| crystal | space group | system | theory | remark | (0/1−) level relative to the valence band maximum [eV] | (0/1−) level's depth below the conduction band minimum [eV] |
|---|---|---|---|---|---|---|
| ZnGa₃ON₃ | P1 | N antisite on the O site, 1a (0.16, 0.83, 0.45) | DD-RSH-CAM | further charges may be stable | 0.75 | 2.46 |